Simulation summary

Cl substituting for Cu at the metastable form of the Σ5 (310)[001] symmetric tilt grain boundary in θ-CuAl2, substituting for Cu 1.2 Å from the boundary plane, one solute atom per 0.91 nm² by r²SCAN (remark: not checked against measurements; a lower structure may exist; the solute relaxes over 1 Å off that site) → energy change on moving the solute from a substitutional site in bulk CuAl2 to the segregation site -1.38 eV
Cl substituting for Cu at the coincidence interface of Al-terminated θ-CuAl2(001) with O-terminated α-quartz SiO2(0001), solute in place of Cu, 1.3 Å away from the interface plane, areal density one solute per 1.08 nm², 3:5 cell matching, rotation angle 15°, SiO2 in-plane strains of 3.5% and -0.4% by r²SCAN (remark: not checked against measurements; an idealized interface, with no sites tried inside the SiO2; the partner has distorted; a lower structure may exist; the solute relaxes over 1 Å off that site) → energy change on moving the solute from a substitutional site in bulk CuAl2 to the segregation site -1.92 eV